Simulation summary

When PbGeCSi in #156 is calculated with DFT (LDA) (remark: doubtful: it includes the strain energy of another functional's geometry), the formation enthalpy is 0.78 eV atom⁻¹.
When CuPF₄ in #166 is calculated with DFT-r2SCAN, the formation enthalpy is -1.41 eV atom⁻¹.
We ran DFT-PBE on Mo₃WN₄ in #164 and found that its formation enthalpy is -0.32 eV atom⁻¹.
We ran DFT-PBEsol on Th₂AsPTe₂ in #115 and found that its formation enthalpy is -1.18 eV atom⁻¹.
When Ni₂Pd₂Mn₃ in #160 is calculated with MACE-MPA-0 (machine-learned potential) (remark: not the ground state), the formation enthalpy is 0.05 eV atom⁻¹.
When GaAl3As4 in Amm2 is calculated with PET-OMat-S+D3(BJ) (machine-learned potential), the formation enthalpy is -0.38 eV atom⁻¹.
We ran PBEsol+D3(BJ) on stannite-type SnCdCu₂S₄ (remark: doubtful: it includes the strain energy of another functional's geometry) and found that its formation enthalpy is -0.47 eV atom⁻¹.
We ran PET-OMat-S (machine-learned potential) on Na₆CS in #187 and found that its formation enthalpy is 0.13 eV atom⁻¹.
We ran r2SCAN+rVV10 on MoReTe₄ in #187 (remark: doubtful: it includes the strain energy of another functional's geometry) and found that its formation enthalpy is -0.05 eV atom⁻¹.
We ran DFT-PBE on Ni₅Sc₉Ge₈ in #71 and found that its formation enthalpy is -0.77 eV atom⁻¹.
We ran PW91 on InScYN₃ in #44 (remark: doubtful: it includes the strain energy of another functional's geometry) and found that its formation enthalpy is -1.11 eV atom⁻¹.
We ran PET-OMAD-S (machine-learned potential) on ZnCdMg₂Te₄ in #1 and found that its formation enthalpy is -0.60 eV atom⁻¹.
When CdGeAs₂ in #39 is calculated with r2SCAN+rVV10 (remark: doubtful: it includes the strain energy of another functional's geometry), the formation enthalpy is -0.09 eV atom⁻¹. Experimentally, CdGeAs2 (I-42d) has a formation enthalpy of -64.8 kJ/mol.
We ran DFT-PBE on CuAgCo in #156 (remark: doubtful: it includes the strain energy of another functional's geometry) and found that its formation enthalpy is 0.30 eV atom⁻¹.
We ran DFT-r2SCAN on BaLiTeF in P4/nmm (remark: doubtful: it includes the strain energy of another functional's geometry) and found that its formation enthalpy is -2.54 eV atom⁻¹.
When NbVO₄ in #115 is calculated with WC (remark: doubtful: it includes the strain energy of another functional's geometry), the formation enthalpy is -2.42 eV atom⁻¹.
When NiBe₃NaF₉ in #188 is calculated with PBE+U, the formation enthalpy is -3.23 eV atom⁻¹.
We ran PBE+D3(BJ) on CdSn₃O₄ in #38 and found that its formation enthalpy is -1.22 eV atom⁻¹.
When NbTaSb₂ in #5 is calculated with DFT-PBEsol, the formation enthalpy is -0.05 eV atom⁻¹.
When TiZr₂HfS₈ in #111 is calculated with WC, the formation enthalpy is -1.51 eV atom⁻¹.
When HfTi2NbN4 in Pmm2 is calculated with DFT (LDA) (remark: doubtful: it includes the strain energy of another functional's geometry), the formation enthalpy is -1.97 eV atom⁻¹.
We ran PBE+D4 on AlGa₂SbAs₂ in #44 and found that its formation enthalpy is -0.23 eV atom⁻¹.
When AlScO₃ in #167 is calculated with MACE-MPA-0 (machine-learned potential), the formation enthalpy is -3.32 eV atom⁻¹.
We ran MACE-MPA-0 (machine-learned potential) on Ga₃Ni₅ in #65 and found that its formation enthalpy is -0.37 eV atom⁻¹.
When RuNbN2 in P4/mmm is calculated with DFT (LDA) (remark: doubtful: it includes the strain energy of another functional's geometry), the formation enthalpy is -0.51 eV atom⁻¹.
We ran DFT-PBEsol on MgAs2O5 in Cmcm and found that its formation enthalpy is -1.53 eV atom⁻¹.
We ran DFT-PBE on Sn₃Ge₃Si₂ in #156 (remark: doubtful: it includes the strain energy of another functional's geometry) and found that its formation enthalpy is 0.10 eV atom⁻¹.
When V2NbTa2C5 in Imm2 is calculated with PET-OMAD-S (machine-learned potential), the formation enthalpy is -0.58 eV atom⁻¹.
We ran PET-OMat-S (machine-learned potential) on MoSbBr in #187 (remark: doubtful: it includes the strain energy of another functional's geometry) and found that its formation enthalpy is 0.13 eV atom⁻¹.
We ran SevenNet-0 (machine-learned potential) on CuBaH3 in Pm-3m and found that its formation enthalpy is -0.29 eV atom⁻¹.
We ran DFT-PBEsol on AgCuIn₂Na₁₂O₈ in #38 (remark: doubtful: it includes the strain energy of another functional's geometry) and found that its formation enthalpy is -1.07 eV atom⁻¹.
We ran DFT-r2SCAN on Ti₃HfO₈ in #166 (remark: doubtful: it includes the strain energy of another functional's geometry) and found that its formation enthalpy is -3.20 eV atom⁻¹.